DFT results

## FrK2H3 in P-3m1, (11-20) surface, 8.3 Å film
hybrid DFT (HSE06) results
surface energy: 0.2 J/m²

## TaSnSe₂ in P-6m2, Bi_Sn, 1-in-9 replacement
DFT (PBEsol) results
density of states within about 0.4 eV of the Fermi level: 0.362 states/eV per atom

## NiAl₂O₄ in I4₁/amd, Pd_Al, 1-in-8 replacement
TM results
density of states within about 0.4 eV of the Fermi level: 0.193 states/eV per atom
spin polarisation near the Fermi level: -92.86 %
net spin moment of the cell: 7 μB
largest spin moment on one atom: 1.617 μB

## CaHgBr₂ in R-3m, (11-20) slab, 8.3 Å thick
DFT-LDA results
surface energy: 0.3 J/m²